Calculated properties

near-interfacial Si DB (three back bonds to C) with added F in a stack of SiO2 on (11-20)-face 4H-SiC, distance 0.8 Å from interface 2 into 4H-SiC | HSE06 (remark: one site in one model; shallow levels aren't counted; a lower structure may be missing) | stable charge across the gap of 4H-SiC: 0.00 e